Computed values

With DFT (LDA), we obtain for ordered InP0.5Sb0.5 (P-4m2) (ordering with P-4m2 symmetry, 50% of pairs unlike) (remark: doubtful: it includes the strain energy of another functional's geometry) an enthalpy of formation of -0.08 eV per atom.
Calculations on the barium zirconium titanium sulfide Ba3ZrTi2S9 (P4mm) with DFT-PBE (remark: doubtful: it includes the strain energy of another functional's geometry) yield an enthalpy of formation of -1.68 eV per atom.
With PET-OMat-S (machine-learned potential), we obtain for EuGeN2 (P3m1) an enthalpy of formation of -0.33 eV per atom.
Calculations on purple plague (AuAl2) with PET-OMAD-S (machine-learned potential) yield an enthalpy of formation of -0.44 eV per atom. Measurements on AuAl2 (Fm-3m) find a formation enthalpy of -30.2 kcal/mol (298 K).
Calculations on ordered Ge0.5Sn2.5N4 (Pm) with rev-vdW-DF2 (remark: doubtful: it includes the strain energy of another functional's geometry) yield an enthalpy of formation of 0.28 eV per atom.
With DFT-PBE, we obtain for the gold scandium oxide AuScO2 (R-3m) (remark: doubtful: it includes the strain energy of another functional's geometry) an enthalpy of formation of -2.21 eV per atom.
With DFT (LDA), we obtain for the niobium chromium aluminum carbide NbCrAlC (P63mc) (remark: doubtful: it includes the strain energy of another functional's geometry) an enthalpy of formation of -0.34 eV per atom.
With r2SCAN+rVV10, we obtain for CaZnGeSb2 (P-6m2) an enthalpy of formation of -0.29 eV per atom.
With DFT-PBE, we obtain for the hafnium carbide Hf8C5 (R-3m) an enthalpy of formation of -0.83 eV per atom.
With DFT (LDA), we obtain for Pb2CuS3 (P-6) (remark: doubtful: it includes the strain energy of another functional's geometry) an enthalpy of formation of -0.14 eV per atom.
With SevenNet-0 (machine-learned potential), we obtain for intermetallic MoCoCu2 (Amm2) an enthalpy of formation of 0.19 eV per atom.
Calculations on the cadmium lead telluride Cd5Pb3Te8 (Cm) with PBE+D3(BJ) (remark: doubtful: it includes the strain energy of another functional's geometry) yield an enthalpy of formation of -0.27 eV per atom.
Calculations on Lu4CoGa12 (Im-3m) with DFT-PBE yield an enthalpy of formation of -0.50 eV per atom.
With DFT-r2SCAN, we obtain for BaPdZnAs2 (C2/m) (remark: doubtful: it includes the strain energy of another functional's geometry) an enthalpy of formation of -0.76 eV per atom.
With PET-MAD-S 1.6+D3(BJ) (machine-learned potential), we obtain for GeSSe (P3m1) an enthalpy of formation of -0.26 eV per atom.
With PET-OMAD-S (machine-learned potential), we obtain for GeBiSb3Se7 (P3m1) (remark: doubtful: it includes the strain energy of another functional's geometry) an enthalpy of formation of -0.28 eV per atom.